Calculations on dissociation of adsorbed CH3CH2CH2CH3 into CH3CH2CH2CH2* and H* on Si-terminated Mo3Si(110) with r²SCAN+rVV10//rev-vdW-DF2 (remark: the same calculation in rev-vdW-DF2 missed its lab check; the barrier may be too low, as DFT didn't follow the whole path) yield an activation energy from the adsorbed reactant of 1.16 eV and a saddle-point energy with respect to the gaseous reactant of 0.73 eV.

Calculations on the elementary step CH2C(CH2)NC* → CH2CCH2* + CN* on Ni-terminated δ-phase Ni2Si(100) (b < a < c setting) with r²SCAN+rVV10//rev-vdW-DF2 (remark: the same calculation in rev-vdW-DF2 missed its lab check) yield an activation energy from the adsorbed reactant of 1.46 eV.

Calculations on the elementary step MoO(NH)Cl2* → MoO(HCl)NCl* on β-Mo2N(001) with Mo/N termination with optB88-vdW//rev-vdW-DF2 (remark: the same calculation in rev-vdW-DF2 missed its lab check) yield an activation energy from the adsorbed reactant of 2.34 eV.

Calculations on the reaction Si(CH3)2(CHCH2)* → Si(CH3)2* + CH2CH* on Cu(111) with r²SCAN+rVV10//rev-vdW-DF2 (remark: the same calculation in rev-vdW-DF2 missed its lab check) yield an activation energy from the adsorbed reactant of 0.89 eV.

Calculations on the reaction Ru(C2H5)Cp(CO)2* → RuCp(CO)2* + C2H5* on Ru(0001) precovered with 3.1 C2H5 per nm² (1.59 nm² cell) with r²SCAN+rVV10//rev-vdW-DF2 (remark: the same calculation in rev-vdW-DF2 missed its lab check on clean surfaces' barriers; the barrier may be too high, as the path starts above the reactants' lowest state) yield an activation energy from the adsorbed reactant of 0.95 eV, a saddle-point energy with respect to the gaseous reactant of -2.30 eV and a coverage-induced shift of the transition-state energy from its clean-surface value, both relative to the gas phase of 0.61 eV.

Calculations on the reaction Sc(MeCp)2* → Sc(cyclo[C(CH2)CHCHCHCH])(MeCp)* + H* on Sc/Si-terminated ScSi(010) (axes c < a < b) with r²SCAN+rVV10//rev-vdW-DF2 (remark: the same calculation in rev-vdW-DF2 missed its lab check; the barrier may be too low, as DFT didn't follow the whole path) yield an activation energy from the adsorbed reactant of 1.19 eV.

With optB88-vdW//rev-vdW-DF2, we obtain for the decomposition of adsorbed SiBrCl to adsorbed SiBr and adsorbed Cl on silicon-terminated TiSi(210) (indexed with b < c < a) (remark: the same calculation in rev-vdW-DF2 missed its lab check) an activation energy from the adsorbed reactant of 0.12 eV.

With r²SCAN+rVV10//rev-vdW-DF2, we obtain for the decomposition of chemisorbed or physisorbed CH3CH2CH3 to surface-bound CH3CH2CH2 and H on Hf/N-terminated HfN(100) (remark: the same calculation in rev-vdW-DF2 missed its lab check; the program warned about an electronic state) an activation energy from the adsorbed reactant of 1.25 eV and a saddle-point energy with respect to the gaseous reactant of 0.70 eV.

Calculations on CCHCHCHCCC* → CCHCHCHC* + C2* on Al/Ni-terminated NiAl(110) with RPBE//rev-vdW-DF2 yield an activation energy from the adsorbed reactant of 1.15 eV.

Calculations on loss of one Br atom from adsorbed SiBrI2 to the surface, forming SiI2* and Br*, on Si-terminated MoSi2(112) in the tetragonal phase with optB88-vdW//rev-vdW-DF2 (remark: the same calculation in rev-vdW-DF2 missed its lab check; the surface itself rearranges) yield an activation energy from the adsorbed reactant of 0.49 eV.

With RPBE//rev-vdW-DF2, we obtain for BN* → B* + N* on Rh(111) an activation energy from the adsorbed reactant of 1.17 eV.

With RPBE//rev-vdW-DF2, we obtain for the reaction CH3C(CH3)C(CH3)CH3* → CH3C(CH2)C(CH3)CH3* + H* on Ru/Si-terminated CsCl-type RuSi(110) (remark: the reactant is unbound in this method, so this means little) an activation energy from the adsorbed reactant of 0.96 eV.

Calculations on the reaction Co(acac)2* → Co(acac)* + acac* on Al/Co-terminated CoAl(110) precovered with 5.0 CH3 per nm² (1.6 nm² cell, acac: acetylacetonate) with optB88-vdW//rev-vdW-DF2 (remark: the same calculation in rev-vdW-DF2 missed its lab check on clean surfaces' barriers; the layer rearranges into a higher form than its reference, and a lower one may exist; getting through the layer probably has a higher barrier; only an estimate, as no saddle converged) yield an activation energy from the adsorbed reactant of 0.25 eV and a saddle-point energy with respect to the gaseous reactant of -1.10 eV.

With optB88-vdW//rev-vdW-DF2, we obtain for dissociation of adsorbed SiCl3I into SiCl2I* and Cl* on Si-terminated NbSi2(10-12) (remark: the same calculation in rev-vdW-DF2 missed its lab check; further bonds break past the saddle) an activation energy from the adsorbed reactant of 0.49 eV and a saddle-point energy with respect to the gaseous reactant of -0.13 eV.

Calculations on NHN* dissociation to N2* + H* at the (110) surface of molybdenum with rev-vdW-DF2 (remark: this method missed its lab check) yield an activation energy from the adsorbed reactant of 1.16 eV.

Calculations on Al(N(CH3)2)2Cl* → Al(N(CH3)2)Cl* + N(CH3)2* on the Al/Sc-terminated Al3Sc(111) surface with rev-vdW-DF2 (remark: this method missed its lab check) yield an activation energy from the adsorbed reactant of 0.66 eV and a saddle-point energy with respect to the gaseous reactant of -1.47 eV.

Calculations on the reaction Ti(CH3CH(CH3)O)2(NH3)* → Ti(CH3CH(CH3)O)2* + NH3* on N/Ti-terminated TiN(100) with RPBE//rev-vdW-DF2 yield an activation energy from the adsorbed reactant of 0.74 eV.

With r²SCAN+rVV10//rev-vdW-DF2, we obtain for the reaction Al(Me-amd)Cl2* → Al(Me-amd)Cl* + Cl* on Al/Ir-terminated IrAl(110) (Me-amd: N,N'-dimethylacetamidinate) (remark: the same calculation in rev-vdW-DF2 missed its lab check) an activation energy from the adsorbed reactant of 0.31 eV and a saddle-point energy with respect to the gaseous reactant of -2.06 eV.

Calculations on CH3NH(a) → CH2NH(a) + H(a) on the Al-terminated (001) face of θ-CuAl2 with rev-vdW-DF2 (remark: this method missed its lab check; the barrier may be too low, as DFT didn't follow the whole path) yield an activation energy from the adsorbed reactant of 1.41 eV.

With RPBE//rev-vdW-DF2, we obtain for the reaction CCHC* → CCC* + H* on Al-terminated Al3Ta(110) an activation energy from the adsorbed reactant of 1.47 eV.

Calculations on the reaction OH* → H* + O* on Ni/Si-terminated NiSi(010) (axes b < a < c) with r²SCAN+rVV10//rev-vdW-DF2 (remark: the same calculation in rev-vdW-DF2 missed its lab check) yield an activation energy from the adsorbed reactant of 1.18 eV.

Calculations on the reaction SiHCl2* → SiCl2* + H* on Si/Ti-terminated Ti5Si3(0001) with r²SCAN+rVV10//rev-vdW-DF2 (remark: the same calculation in rev-vdW-DF2 missed its lab check; run without spin, with rev-vdW-DF2's change with spin added; the program warned about an electronic state) yield an activation energy from the adsorbed reactant of 0.44 eV.

With r²SCAN+rVV10//rev-vdW-DF2, we obtain for the reaction SiH3N(CH3)2* → N(CH3)2* + SiH3* on Si-terminated TaSi2(10-12) (remark: the same calculation in rev-vdW-DF2 missed its lab check; the saddle has no imaginary mode on a rigid slab) an activation energy from the adsorbed reactant of 0.37 eV and a saddle-point energy with respect to the gaseous reactant of -1.46 eV.

With r²SCAN+rVV10//rev-vdW-DF2, we obtain for the reaction AlClI* → AlCl* + I* on Al-terminated γ-TiAl(110) (remark: the same calculation in rev-vdW-DF2 missed its lab check; the slab's lower magnetic state isn't used) an activation energy from the adsorbed reactant of 0.23 eV.